Calculated properties

We ran r2SCAN meta-GGA on BaCaAu<sub>2</sub> in P4/mmm, No. 123 and found that its formation energy is -0.78 eV/atom.

When Co<sub>5</sub>Ir in C2/m, No. 12 is calculated with r2SCAN meta-GGA, the formation energy is 0.02 eV/atom.

We ran r2SCAN+rVV10 on Sr<sub>6</sub>Br<sub>5</sub>Cl<sub>7</sub> in Amm2, No. 38 and found that its formation energy is -2.65 eV/atom.

We ran r2SCAN meta-GGA on NaTcRhP<sub>2</sub> in I-4m2, No. 119 and found that its formation energy is -0.73 eV/atom.

When ScRuCuGa in F-43m, No. 216 is calculated with r2SCAN meta-GGA, the formation energy is -0.39 eV/atom.

When Hf<sub>2</sub>MnCo<sub>3</sub> in R-3m, No. 166 is calculated with r2SCAN meta-GGA, the formation energy is -0.29 eV/atom.

We ran r2SCAN meta-GGA on GdCu5 in F-43m and found that its formation energy is -0.14 eV/atom.

When C<sub>14</sub>H<sub>16</sub>N<sub>4</sub>O<sub>4</sub>Sn in P-1, No. 2 is calculated with r2SCAN+rVV10, the formation energy is -0.07 eV/atom.

When Pb<sub>4</sub>SnF<sub>10</sub> in R-3m, No. 166 is calculated with r2SCAN meta-GGA, the formation energy is -2.50 eV/atom.

We ran r2SCAN+U on LaMnO4 in I41/amd and found that its formation energy is -2.52 eV/atom.

When RbTlGe<sub>2</sub>F<sub>6</sub> in C2/c, No. 15 is calculated with r2SCAN meta-GGA, the formation energy is -2.36 eV/atom.

We ran r2SCAN meta-GGA on PtSn<sub>4</sub> in P4/nbm, No. 125 and found that its formation energy is -0.19 eV/atom.

When Ba<sub>2</sub>AuHfTe<sub>5</sub> in Cmc2<sub>1</sub>, No. 36 is calculated with r2SCAN+rVV10, the formation energy is -1.23 eV/atom.

We ran r2SCAN+rVV10 on Sr<sub>2</sub>NiZn in R3m, No. 160 and found that its formation energy is -0.13 eV/atom.

When Sc<sub>6</sub>Sn<sub>2</sub>P in P-62m, No. 189 is calculated with r2SCAN meta-GGA, the formation energy is -0.81 eV/atom.

When Ba<sub>2</sub>Bi<sub>4</sub>Sb in I4/mmm, No. 139 is calculated with r2SCAN+rVV10, the formation energy is -0.58 eV/atom.

We ran r2SCAN+rVV10 on YScSe<sub>3</sub> in Imm2, No. 44 and found that its formation energy is -2.04 eV/atom.

We ran r2SCAN meta-GGA on Sc2Pt2Si3 in Cmcm and found that its formation energy is -1.02 eV/atom.

We ran r2SCAN meta-GGA on Sr<sub>5</sub>Mg<sub>2</sub>Zn in Pbam, No. 55 and found that its formation energy is -0.04 eV/atom.

When BaAuInGe2 in I4mm is calculated with r2SCAN meta-GGA, the formation energy is -0.49 eV/atom.

We ran r2SCAN meta-GGA on Y<sub>2</sub>PdIn<sub>3</sub> in Pmm2, No. 25 and found that its formation energy is -0.69 eV/atom.

When Au<sub>2</sub>Ga<sub>13</sub> in P-1, No. 2 is calculated with r2SCAN meta-GGA, the formation energy is 0.01 eV/atom.

When Cu3Sb (phase not stated) is measured, the formation enthalpy is -2.5 kcal/mol (298 K). When D03 Cu<sub>3</sub>Sb is calculated with r2SCAN meta-GGA, the formation energy is 0.21 eV/atom.

We ran r2SCAN meta-GGA on GdNiGe<sub>2</sub> in Cmcm, No. 63 and found that its formation energy is -0.74 eV/atom.

When Ti2Pt4Cu3 in C2/m is calculated with r2SCAN meta-GGA, the formation energy is -0.67 eV/atom.

When Ca<sub>2</sub>ZnPb in Fm-3m, No. 225 is calculated with r2SCAN meta-GGA, the formation energy is -0.52 eV/atom.

When La<sub>8</sub>Bi<sub>3</sub>Sb<sub>3</sub> in C2, No. 5 is calculated with r2SCAN+rVV10, the formation energy is -1.23 eV/atom.

We ran r2SCAN+U on Cu<sub>3</sub>TiO<sub>4</sub> in Pnnm, No. 58 and found that its formation energy is -1.64 eV/atom.

When MnAu<sub>5</sub>Zn<sub>4</sub> in P4/mmm, No. 123 is calculated with r2SCAN meta-GGA, the formation energy is -0.24 eV/atom.

We ran r2SCAN meta-GGA on Ba<sub>4</sub>Pt<sub>2</sub>Au in I-42d, No. 122 and found that its formation energy is -0.78 eV/atom.

When C<sub>17</sub>H<sub>18</sub>O<sub>3</sub> in P-1, No. 2 is calculated with r2SCAN+rVV10, the formation energy is -0.16 eV/atom.

We ran r2SCAN+rVV10 on Cs<sub>4</sub>LaAc<sub>3</sub>Se<sub>8</sub> in R-3m, No. 166 and found that its formation energy is -2.10 eV/atom.